First-principles data

Al5GaPAs2Sb3 in Pm was studied in PBE, where its volume equals 26.2 Å³ per atom.

Within PBEsol, the (001) face of ordered Hf0.5Zr0.5O2 in P2_1 (10.5 Å thick film) is found to have a mean distance to the nearest neighbour of 2.020 Å, a distance between the film's outermost nuclei of 9.559 Å and a shortest distance between two atoms of 1.929 Å.